{"formula": "bare Pd(111)", "case": "F atom (bonded to 3 Pd of the surface) of reacted NF3 (split into F2N (on Pd) and F (on Pd)), coverage 0.95 per nm²", "xc": "PBEsol ΔSCF on r2SCAN+rVV10 geometries", "remark": "not checked against measurements; other products may be lower", "F 1s BE shift (after adding the work function of the surface without adsorbates, reference: F attached to N in NF₃ vapor) [eV]": -7.22}
{"formula": "HfZrO4", "sg": "Pc", "case": "F on O's site next to Y on Hf's site, polar orthorhombic phase, Hf and Zr in alternate (001) planes, charge 0, on the O site with 2 Hf at 2.04 to 2.13 Å and 1 Zr at 2.17 Å, atom: F with 1 Y at 2.20 Å, 1 Hf at 2.22 Å, 1 Zr at 2.22 Å and 6 O at 2.41 to 2.77 Å, part of the defect", "xc": "r2SCAN ΔSCF", "remark": "such values missed their lab check, which had only other elements", "F 1s BE shift referenced to the fluorine-on-oxygen defect with charge +1 [eV]": -0.16, "initial-state F 1s binding-energy shift with respect to the F_O defect with charge +1 [eV]": -0.25, "final-state component of the F 1s CLS (vs. F_O with q = +1) [eV]": 0.09}
{"formula": "bare RuAl(110)", "case": "F atom (bonded to Al of the surface; one of 2 alike) of reacted ClF3 (split into Cl (on Al and Ru), F (on Al and Ru) and 2 × F (on Al)), coverage 1.00 per nm²", "xc": "RPBE ΔSCF on r2SCAN+rVV10 geometries", "remark": "not checked against measurements; other products may be lower", "ΔEB(F 1s) + Φ(adsorbate-free surface), relative to the average over 3 F bonded to Cl in gaseous ClF₃ [eV]": -4.35}
{"formula": "uncovered (111) face of aluminum", "case": "F atom (bonded to Al of the surface) of reacted ClF3 (split into Cl (on Al) and 3 × F (on Al)), adsorbed at a surface density of 0.91 × 10¹⁴ per cm²", "xc": "r2SCAN ΔSCF on r2SCAN+rVV10 geometries", "remark": "not checked against measurements; other products may be lower", "ΔEB(F 1s) + Φ(adsorbate-free surface), relative to the average over 3 F bonded to Cl in gaseous ClF₃ [eV]": -4.30, "initial-state part of the F 1s shift (relative to F bonded to Cl in gaseous ClF3, a mean over 3 such atoms, after adding the adsorbate-free surface's work function) [eV]": -3.24, "final-state (screening) part of the F 1s shift (relative to F bonded to Cl in gaseous ClF3, a mean over 3 such atoms, after adding the adsorbate-free surface's work function) [eV]": -1.06}
{"formula": "clean (001) face of HfO₂ in the monoclinic phase", "case": "F atom (bonded to 2 Hf of the surface; F-surface Hf 2.06 to 2.16 Å) of reacted ClF3 (split into ClF (on O) and 2 × F (on Hf)), adsorbed at a surface density of 0.95 × 10¹⁴ per cm²", "xc": "HSE06 ΔSCF on r2SCAN+rVV10 geometries", "remark": "not checked against measurements; the surface is metastable, as it has a lower form; other products may be lower", "F 1s binding energy shift with respect to the mean F bonded to Cl in the free ClF₃ molecule (3 atoms) [eV]": -2.72}
{"formula": "bare rutile-phase SnO₂ (110) substrate", "case": "F atom (bonded to Sn of the surface) of reacted MoF6 (split into F5Mo (on O and Sn) and F (on Sn)), adsorbed at a surface density of 0.78 × 10¹⁴ per cm²", "xc": "PBEsol ΔSCF on r2SCAN+rVV10 geometries", "remark": "not checked against measurements; other products may be lower", "F 1s binding energy shift relative to F bonded to Mo in gas-phase MoF₆ [eV]": -3.52}
{"formula": "bare, unpassivated (10-10) AlN", "case": "F atom (in C5H2F5O2; bonded to C; one of 4 alike) of reacted hexafluoroacetylacetone (enol) (split into C5H2F5O2 (on Al and N) and F (on Al)), adsorbed at a surface density of 1.08 × 10¹⁴ per cm²", "xc": "PBEsol ΔSCF on r2SCAN+rVV10 geometries", "remark": "not checked against measurements; other products may be lower", "core-level F 1s binding-energy shift relative to F bonded to C in gaseous Hhfac, a mean over 6 such atoms [eV]": -1.03}
{"formula": "bare rutile-phase TiO₂ (110) substrate", "case": "F atom (in F4Mo; bonded to Mo, and to Ti of the surface) of reacted MoF6 (split into F4MoO (with O from the slab, on O and Ti) and 2 × F (on Ti)), adsorbed at a surface density of 0.87 × 10¹⁴ per cm²", "xc": "HSE06 ΔSCF on r2SCAN+rVV10 geometries", "remark": "not checked against measurements; other products may be lower", "F 1s binding energy shift relative to F bonded to Mo in gas-phase MoF₆ [eV]": -2.75}
{"formula": "hydroxyl-terminated α-Al₂O₃(0001) at a bridging OH coverage of 15.3 nm⁻²", "case": "F atom (in HF, which has no bond to the surface; bonded to H; accepting an H bond from O, donating an H bond to O) of reacted atomic F (turned into HF (with H from the slab, with no bond to the surface)), adsorbed at a surface density of 0.73 × 10¹⁴ per cm²", "xc": "HSE06 ΔSCF on r2SCAN+rVV10 geometries", "remark": "not checked against measurements; other products may be lower", "F 1s binding energy shift relative to F bonded to H in gas-phase HF [eV]": -4.41}
{"formula": "Si0.5Ge0.5(100), with OH on each dimer's Si and H on its Ge, on alternate sides of the row", "case": "F atom (bonded to Si of the surface) of reacted NF3 (split into F2N (on Ge) and F (on Si)), coverage 0.82 per nm²", "xc": "HSE06 ΔSCF on r2SCAN+rVV10 geometries", "remark": "not checked against measurements; one random arrangement of the alloy; other products may be lower", "F 1s binding energy shift relative to F bonded to N in gas-phase NF₃ [eV]": -4.85}
{"formula": "gaseous difluorocarbene (CF2)", "case": "F atom (bonded to C; one of 2 alike), isolated-molecule calculation", "xc": "CCSD(T) with a fixed core hole on r2SCAN+rVV10 geometries", "F 1s binding energy shift relative to F bonded to H in gas-phase HF [eV]": 1.13}
{"formula": "clean (111) facet of bixbyite-structured Y₂O₃", "case": "F atom (in C5HF6O2; bonded to C; one of 5 alike) of reacted hexafluoroacetylacetone (enol) (split into C5HF6O2 (on Y) and H (on O)), adsorbed at a surface density of 0.52 × 10¹⁴ per cm²", "xc": "PBEsol ΔSCF on r2SCAN+rVV10 geometries", "remark": "not checked against measurements; other products may be lower", "core-level F 1s binding-energy shift (relative to F bonded to C in gaseous Hhfac, a weighted mean over 6 such atoms) [eV]": -0.40}
{"formula": "germanium (100) surface (2×1) whose dimers each carry one hydrogen atom and one OH group, with all the groups on the same side of the row", "case": "F atom (in F5W; bonded to W; accepting an H bond from O; one of 4 alike) of the adsorbed product of the step O-H* + WF6 → O-WF5* + HF, adsorbed at a surface density of 0.78 × 10¹⁴ per cm²", "xc": "PBEsol ΔSCF on r2SCAN+rVV10 geometries", "remark": "not checked against measurements; the product may have lower forms; less sure, as electrons probably drifted into a level that the hole pulls down", "F 1s binding energy shift relative to F bonded to W in gas-phase WF₆ [eV]": -3.10}
{"formula": "m-zirconium(IV) oxide", "case": "(Fᵢ–Nb_Zr) defect complex, charge 0, atom: F with 4 Zr at 2.15 to 2.74 Å and 7 O at 2.30 to 2.73 Å, part of the defect", "xc": "r2SCAN ΔSCF", "remark": "such values missed their lab check, which had only other elements", "F 1s BE shift referenced to the fluorine-on-oxygen defect with charge +1 [eV]": -1.97, "initial-state F 1s binding-energy shift with respect to the F_O defect with charge +1 [eV]": -1.73, "final-state component of the F 1s CLS (vs. F_O with q = +1) [eV]": -0.24}
{"formula": "uncovered (0001) face of ruthenium", "case": "F atom (bonded to Ti, and to Ru of the surface; F-Ti 1.93 Å, F-surface Ru 2.19 Å; one of 2 alike) of intact adsorbed TiF4, adsorbed at a surface density of 0.99 × 10¹⁴ per cm²", "xc": "r2SCAN ΔSCF on r2SCAN+rVV10 geometries", "remark": "not checked against measurements", "F 1s BE shift (after adding the work function of the surface without adsorbates, reference: F attached to Ti in TiF₄ vapor) [eV]": -4.04, "F 1s BE shift, initial-state part (adsorbate-free surface WF added, reference: F bonded to Ti in gas-phase TiF₄) [eV]": -1.00, "F 1s BE shift due to final-state effects, referenced to F bound to Ti in TiF₄ vapor (WF of the adsorbate-free surface added to the BE) [eV]": -3.04}
{"formula": "cubic scandium sesquioxide", "sg": "Ia-3", "case": "(F_O–F_O) defect complex, charge -2, atom: F with 3 Sc at 2.13 to 2.19 Å, 1 F at 2.38 Å and 3 O at 2.40 to 2.74 Å, part of the defect", "xc": "r2SCAN ΔSCF", "remark": "such values missed their lab check, which had only other elements", "F 1s BE shift referenced to the fluorine-on-oxygen defect with charge +1 [eV]": -2.42, "initial-state F 1s binding-energy shift with respect to the F_O defect with charge +1 [eV]": -2.18, "final-state component of the F 1s CLS (vs. F_O with q = +1) [eV]": -0.24}